Calculated properties

Formula, Case, Method, Remark, out-of-plane IR intensity per cell [km/mol]
Q³ α-cristobalite SiO₂(101) surface (4.9 SiOH nm⁻²), "band of the umbrella of CH3 bonded to C (one mode per cell) at the reacting site after the step O-MoCl4* + BEt3 → O-MoEtCl3* + BEt2Cl (earlier: MoCl5 binds at O-H and loses Cl as HCl), A_cell = 1.6 nm²", rev-vdW-DF2, not checked against measurements; the product may have lower forms, 8.5